Computed values

| Crystal | Symmetry | System | Method | Result |
|---|---|---|---|---|
| tetragonal HfTaTe | P4/nmm | - | GGA-PBE | density 11.16 g/cm³; energy above competing phases 20 meV/atom; cohesive energy 6.09 eV/atom; states at Fermi level 0.62 per eV per atom |
| cubic Cs2InAsCl6 | Fm-3m | - | r2SCAN+rVV10 | density 3.59 g/cm³; energy above competing phases 190 meV/atom; cohesive energy 3.06 eV/atom |
| monoclinic TbS2 | P2_1/c | - | GGA-PBEsol | density 6.34 g/cm³; states at Fermi level 0.01 per eV per atom |
| Sc2NiIr4PtB2 | P4/mbm | no spin | r²SCAN | density 14.20 g/cm³; cohesive energy 6.62 eV/atom; states at Fermi level 0.724 per eV per atom |